First-principles data

## FeTeS [Pmn2₁]
r2SCAN meta-GGA results
formation energy: -0.21 eV per atom

## β-MgCl2 [P-3m1], sheet, 1 layer
rSCAN results
remark: doubtful: it includes the strain energy of another functional's geometry
formation energy: -2.14 eV per atom